DFT results

r2SCAN+rVV10 gives MgIn4GeSe8 (R3m) a partial DOS of In 5s states at E$_F$ per eV and In atom of 0.008, a partial DOS of In 5p states at E$_F$ per eV and In atom of 0.007, a partial DOS of Ge 4s states at E$_F$ per eV and Ge atom of 0.26, a partial DOS of Ge 4p states at E$_F$ per eV and Ge atom of 0.006 and a partial DOS of Se 4p states at E$_F$ per eV and Se atom of 0.088.
r²SCAN gives hexagonal Ga$_3$In$_3$ZnGe$_2$ (P$\bar{6}$2m, #189) a Ge 4p electron count per atom (filled states) of 2.7 and a DOS-weighted average of E − E$_F$ over occupied Ge 4p states of -3.44 eV.
r²SCAN gives Cs2YPuO6 (Fm-3m) an energy offset ΔE to the next same-spin valence band of 0.00 eV.
r²SCAN gives tetragonal AlPt$_5$Ge (P4/mmm, #123) a Pt 5d electron count per atom (filled states) of 9.0, a DOS-weighted average of E − E$_F$ over occupied Pt 5d states of -3.33 eV, an Al 3p electron count per atom (filled states) of 2.1, a DOS-weighted average of E − E$_F$ over occupied Al 3p states of -4.82 eV, a Ge 4s electron count per atom (filled states) of 1.4 and a DOS-weighted average of E − E$_F$ over occupied Ge 4s states of -9.79 eV.